clean Ru(0001) vs. amorphous SiO2 with 4.1 OH/nm², initial uptake of RuO4 after the inhibitor trimethoxy(propyl)silane (100 Pa; a layer with a one-molecule gap in each cell wherever it stays), precursor at 10 Pa; transition-state theory on optB88-vdW//r2SCAN+rVV10 (no better than guessing on published processes) (remark: r2SCAN+rVV10 missed its lab check on sticking probabilities; first steps on ideal surfaces, not a film's selectivity; one patch of a glass that a learned potential made; the limits are for a further step that takes 1 s or no time; the slab has a lower form; this approach missed its lab check on selectivity; uptake on Ru(0001) may be too high); lower bound on the base-10 logarithm of the uptake rate on Ru(0001) relative to SiO2 at 150 °C: 10.1; upper limit of log10(R_Ru(0001)/R_SiO2) for uptake at 150 °C: 22.2